Calculated properties

According to HSE06 hybrid DFT, the nitrogen vacancy with added fluorine near the interface between Si3N4 and (001) silicon (at a depth of 0.3 Å in amorphous Si3N4 from interface 1) (remark: one site in one model; the defect moves or rebonds away from this site; this method missed its lab check) has an isotropic Si-29 hyperfine coupling of the atom with the most spin (charge state +1) of -239.7 MHz.